Simulation summary

formula, symmetry, functional, resistivity temperature coefficient α at 300 K [% per K], resistivity ρ at T = 77 K [μΩ-cm], electrical resistivity ρ at 300 K of a 8 nm wire oriented along the most favourable of the three axes [μΩ-cm], current-weighted average electron MFP ⟨ℓ⟩ at 300 K [nm], "transport relaxation time τtr (Drude model, 300 K) [fs]", electronic thermal conductivity from the Wiedemann–Franz law at 300 K [W/(m·K)]
monoclinic CN3Ti4, "P2/c, no. 13", GGA-PBEsol, 0.48, 0.86, 29, 5.7, 9.1, 42
cubic DyMg3 intermetallic, "Fm-3m, no. 225", r²SCAN, 0.36, 2.4, 29, 11, 16, 54
hexagonal Rh2Al5 intermetallic, "P63/mmc, no. 194", r²SCAN, 0.38, 2.8, 67, 24, 33, 32
tetragonal Sr2PdAu3Al4 intermetallic, "P-4m2, no. 115", PBEsol + spin-orbit coupling, 0.35, 5.9, 36, 5.3, 8.4, 24
CaF2-type CoSi2, -, r²SCAN, 0.42, 0.74, 19, 11, 13, 81
NbCu2, P6/mmm, r²SCAN, 0.37, 1.2, 5.2, 15, 22, 77
monoclinic Ho2OsGe2 (holmium osmium germanide), "C2/m, no. 12", r²SCAN, 0.35, 29, 180, 3.5, 9.1, 4.8
Hf2RhAu3, P4mm, r²SCAN, 0.34, 10, 49, 6.2, 9.2, 16
tetragonal B2Mo5P, "I4/mcm, no. 140", r²SCAN, 0.37, 7.1, 57, 2.1, 4.0, 15
cubic ScIr3B (scandium iridium boride), "Pm-3m, no. 221", r²SCAN, 0.35, 5.4, 47, 5.3, 11, 26
YPdIn, P-62m, r²SCAN, 0.35, 10, 35, 4.4, 6.7, 14
Nb5AlP2, I4/mcm, r²SCAN, 0.38, 4.0, 45, 4.8, 9.0, 22
tetragonal Sc2Ni2Sn intermetallic, "P4/mbm, no. 127", r²SCAN, 0.36, 4.3, 18, 4.9, 9.6, 27
tetragonal SrMgIr2Si (strontium magnesium iridium silicide), "P4/nmm, no. 129", r²SCAN, 0.38, 1.9, 18, 22, 33, 60
tetragonal Nb4CoP (niobium cobalt phosphide), "P4/mcc, no. 124", r²SCAN, 0.37, 15, 110, 2.1, 7.6, 6.4
NaCl-type InTe, -, r²SCAN, 0.34, 5.5, 35, 5.3, 4.5, 30